Computed values

Within HSE06 on r2SCAN geometries, a Ga atom (bonded to 4 O; 3.56 Å from the defect) at interstitial H (charge -1; as H on metal; nearest metals Zn at 1.7 Å, Zn at 1.9 Å, Ga at 2.4 Å, Ga at 3.2 Å and Zn at 3.3 Å) in amorphous Ga-Zn mixed oxide with a molar Ga-to-Zn ratio of 1:1 (remark: such values missed their lab check; a learned potential made the glass; usually not the lowest form at this charge) is found to have a C_Q(⁷¹Ga) of 27.9 MHz.